Computed values

Compound; Space group; Case; Functional; Remark; Result
gas-phase reaction HfF4 → HfF3 + F; -; -; PBE0-D3(BJ); -; "initial-state Hf-F bond length for the ligand that is lost 1.887 Å; total Wiberg-Mayer bond index to the leaving ligand 0.84; reciprocal of the compliance constant of the bond that breaks 435 N/m; Bader fragment charge of the leaving ligand before dissociation -0.70 e; unrelaxed electronic dissociation energy 673 kJ mol⁻¹"
Si nitride Si-N bond cleavage by F⁻ (Si(NH2)3-NH2 cluster, water as solvent); -; 3 added explicit waters, c(etchant) = 1 mol/L, along the associative path; ωB97M-V/C-PCM//B3LYP-D4; this method missed its lab check; product-complex free energy at 25 °C, referenced to the free reactants 9.4 kJ mol⁻¹
clean ruthenium (0001) versus OH-terminated amorphous SiO2 (4.1 OH/nm²); -; "initial uptake of tricarbonyl(trimethylenemethane)ruthenium after the inhibitor acetylacetone (enol) (100 Pa; a layer with a one-molecule gap in each cell wherever it stays), precursor partial pressure 10 Pa"; transition-state theory on optB88-vdW//r²SCAN+rVV10 (no better than guessing on published processes); "r2SCAN+rVV10 missed its lab check on sticking probabilities; first steps on ideal surfaces, not a film's selectivity; one patch of a glass that a learned potential made; the reference surface relaxed to a lower form; the slab has a lower form; this approach missed its lab check on selectivity; uptake on Ru(0001) is rough"; log10(R_Ru(0001)/R_SiO2) for uptake at 150 °C 4.6
a-InGaZnO (In:Ga:Zn = 2:1:2); -; In atom (bonded to 5 O at 2.04 to 2.37 Å), quenched sample no. 4, free of defects; LAK on r²SCAN geometries; "such values missed their lab check, which had only other elements; a learned potential made the glass"; nuclear quadrupole interaction constant C_Q(¹¹⁵In) -124 MHz
a-InGaZnO (In:Ga:Zn = 3:1:2); -; In atom (bonded to 5 O at 2.07 to 2.28 Å), quenched sample no. 1, free of defects; r²SCAN with semicore states; "such values missed their lab check, which had only other elements; a learned potential made the glass"; nuclear quadrupole interaction constant C_Q(¹¹⁵In) 101 MHz
gaseous Li(Me-amd); -; name: (N,N'-dimethylacetamidinato)lithium; ωB97X-D3(BJ); -; "distance from central Li to ligand N 1.875 Å; N–Li–N angle 74 °"
low-density a-InGaZnO4 model with ρ = 5.24 g·cm⁻³; -; "O atom (bonded to 1 Ga and 3 Zn; 3.22 Å from the defect) at an O vacancy (charge +2; the missing O was bonded to 1 Ga and 3 Zn; nearest metals Zn at 1.8 Å, Ga at 2.0 Å, Zn at 2.8 Å, Zn at 2.8 Å and In at 3.5 Å)"; r²SCAN; "such values missed their lab check; a learned potential made the glass; includes a lasting rearrangement of the glass"; "¹⁷O C_Q 2.38 MHz; asymmetry ηQ of the quadrupole coupling tensor 0.47"
Cl-covered Si(100)-p(2×1) with all dimers doubly occupied (one Cl per dimer Si); -; "surface Cl atom (bonded to Al of the adsorbate; 2.5 Å above the adsorbate-free surface's top heavy atom) beside reacted AlMe2(OiPr) (split into C4H10AlClO (with Cl from the slab, with no bond to the surface) and CH3 (on Si)), adsorption density 0.85 nm⁻²"; PBEsol ΔSCF on r²SCAN+rVV10 geometries; "its lab check passed, but had no case like this; other products may be lower"; Cl 2p3/2 core-electron binding energy (CEBE) from the adsorbate-free substrate's vacuum level on a scale anchored to one measured line 204.33 eV
Ru(cyclo[CCHCHCHCH])Cp adsorbed on Ru(10-11); -; -; rev-vdW-DF2; -; "shortest Ru(adsorbate)–Ru(surface) bond length 2.52 Å; closest C(ads)–Ru(surf) contact 2.09 Å; maximum Ru–C bond distance in the adsorbate 2.29 Å; r_max(C–C), adsorbate-internal bonds 1.49 Å"
AlH(CH3)2I(ads) → AlH(CH3)I(ads) + CH3(ads) on Al3Ta(110) with Al termination; -; -; harmonic transition-state theory on optB88-vdW//rev-vdW-DF2; the same calculation in rev-vdW-DF2 missed its lab check on barriers; "log10 of the rate constant of the forward reaction in s⁻¹ at 200 °C 2.8; log10 of the rate constant of the forward reaction in s⁻¹ at 300 °C 4.4; log10 of the rate constant of the forward reaction in s⁻¹ at 400 °C 5.5; log10 of the reverse rate constant in s⁻¹ at 300 °C, per site at unit coverages 1.7"
SF4 adsorbed at the hydroxylated (001) surface of anatase TiO2, with a terminal OH density of 4.7 nm⁻²; -; undissociated, 0.78 molecules/nm²; HSE06-D3//r²SCAN+rVV10; "not checked against measurements; the real surface's reconstruction is left out; at best metastable, as a reacted form is lower in r2SCAN+rVV10"; Ead (negative values indicate attraction to the surface) -0.52 eV
3C-SiC; F-43m; Nb on C's site, charge +3, Nb relaxed off the site, like an interstitial beside a vacancy, no free-carrier scattering, 1e20 defects/cm³; PBEsol (partly with r²SCAN force constants) + T-matrix and Boltzmann transport; "the same calculation in r2SCAN missed its lab check on dopants that give free carriers; the defect's scattering is probably a little low"; "mean phonon scattering rate at 2 THz due solely to defect-induced IFC changes 0.68 ns⁻¹; mean phonon scattering rate at 3 THz due solely to defect-induced IFC changes 4.4 ns⁻¹; mean phonon scattering rate at 4 THz due solely to defect-induced IFC changes 23 ns⁻¹; mean phonon scattering rate at 6 THz due solely to defect-induced IFC changes 260 ns⁻¹; mean phonon scattering rate at 8 THz due solely to defect-induced IFC changes 200 ns⁻¹; mean phonon scattering rate at 12 THz due solely to defect-induced IFC changes 220 ns⁻¹"
Pt3Hf2; I4/mmm, No. 139; -; r²SCAN; the lattice has imaginary phonons at 295 K in one or more functionals; "lattice parameter a 3.462 Å; lattice constant c 14.693 Å"
monolayer MoS2 with an adsorbed Ag_3 cluster; -; most favorable adsorption geometry found, cluster unreacted with the surface; PBEsol; the same calculation in r2SCAN+rVV10 missed its lab check; "average adatom–adatom binding energy per atom of the cluster, isolated-adatom reference (positive = attractive) 0.74 eV; energy to remove one atom from the cluster as an isolated adatom 1.14 eV; energy per atom relative to the bulk metal 1.53 eV; average binding energy per atom of the supported cluster, free-atom reference (positive = bound) 1.56 eV"
isolated slab with 5 metal-atom layers built from bulk P21/c Hf0.5Zr0.5O2 in the (111) orientation; -; interleaved Hf and Zr planes, top and bottom surfaces each with 4 HF adsorbed per 49 Å² cell; r²SCAN+rVV10; "not checked against measurements; sensitive to the arrangement of H"; "mean bond length of H2O with 1 nearest-neighbour cation at the face of higher vacuum energy 2.28 Å; average H2O Bader charge on the termination with the higher vacuum level (species bound to 1 cation) 0.06 e"
gas-phase dissociative electron attachment e⁻ + tBuCHO → (CH3)3CCO + H⁻; -; parent molecule: 2,2-dimethylpropanal; CCSD(T)//ωB97X-D3(BJ); not checked against measurements; thermodynamic threshold energy at 0 K 3.05 eV
the reaction CHC* → C2* + H* on Ir(111); -; -; optB88-vdW//rev-vdW-DF2; not checked against measurements; reaction energy relative to isolated adsorbed species, without coadsorbate interactions 0.75 eV
(10-10) surface of fluorinated wurtzite-type ZnO, 11.9 F atoms/nm²; -; reaction Zn(acac)* + F* + Hacac(g) → Zn(acac)2* + HF(g) at a top Zn atom (originally bonded to 4 F and 1 O), cell area 1.34 nm²; HSE06-D3(BJ)//r²SCAN+rVV10; "not checked against measurements; crowded by its periodic images; the surface is metastable, as it has a lower form"; ΔE_uptake of the ligand -0.52 eV
amorphous Si42C10O64 cell representing H-free SiOC with 9 at.% C; -; reaction Si-O + H2 → Si-H + H-O of one molecule with one Si-O bond, attack on Si bonded to 4 O, cleaving one typical 1.63 Å bond to O that bridges 2 Si at 134°; r²SCAN on r²SCAN+rVV10 geometries; "barely checked against measurements; the glass is a bond-switching model; probably about 0.2 eV too low, to judge by coupled cluster on molecules"; "ΔE‡ (relative to the separated gas molecule and glass) 2.72 eV; ΔE‡ relative to the molecule's lowest minimum beside the bond 2.55 eV"
ring opening of adsorbed cyclo[CCH(O)CCHCHCH] to CCHCHCHCCHO* on Mo(111); -; -; harmonic transition-state theory on r²SCAN+rVV10//rev-vdW-DF2; the same calculation in rev-vdW-DF2 missed its lab check on barriers; "log10 of the rate constant of the forward reaction in s⁻¹ at 200 °C 4.2; log10 of the rate constant of the forward reaction in s⁻¹ at 300 °C 5.8; log10 of the rate constant of the forward reaction in s⁻¹ at 400 °C 7.0; log10 kr (s⁻¹) for the reverse reaction at 300 °C 0.6"
WAl5; P6322, No. 182; r²SCAN geometry; r²SCAN + Boltzmann transport with a constant relaxation time; this method missed its lab check on Hall coefficients for a constant mean free path; "ordinary RH at 295 K (H ∥ a, low-field limit, negative if electron-like) -4.34 ×10⁻¹⁰ m³/C; ordinary part of the weak-field Hall coefficient at 295 K for H//c (RH < 0 if electron-like) -1.13 ×10⁻¹⁰ m³/C; ordinary RH at 295 K (low-field limit, directional average, negative if electron-like) -3.27 ×10⁻¹⁰ m³/C"
O-vacancy defect near the interface of an amorphous Al2O3 film on amorphous InGa3Zn2O8; -; 0.8 Å into the amorphous InGa3Zn2O8 from interface 2, total charge 0, reaction: the O vacancy + H2 → 2 H on its cations; RPBE; "one path at one site in one model; not checked against measurements"; "apparent reaction barrier measured from the isolated neutral site and gaseous H2 1.30 eV; ΔEFS vs. neutral site + H2(g) 0.10 eV"
amorphous Ga-Zn mixed oxide with a molar Ga-to-Zn ratio of 1:1; -; "Zn atom (neighbours O at 1.88, 1.89 and 1.96 Å; nearest metal Ga at 2.89 Å; 3.06 Å from the defect) at an O vacancy (charge +2; the missing O was bonded to 2 Ga and 2 Zn; nearest metals Ga at 2.5 Å, Zn at 2.6 Å, Zn at 3.0 Å, Ga at 3.1 Å and Zn at 3.1 Å)"; LAK on r²SCAN geometries; "such values missed their lab check; a learned potential made the glass"; "nuclear quadrupole coupling constant C_Q of ⁶⁷Zn 49.7 MHz; asymmetry ηQ of the quadrupole coupling tensor 0.47"
pristine (111) facet of Cu; -; ordered monolayer of the amine C4H11N (R-NH2 → RNH2*, R = butyl), coverage 4.55 molecules nm⁻², 1 per surface cell; BEEF-vdW on rev-vdW-DF2 geometries; not checked against measurements; "ΔE_rxn per molecule (vs uncoated surface + gas, negative if favourable) -0.54 eV; Φ_bare 4.98 eV"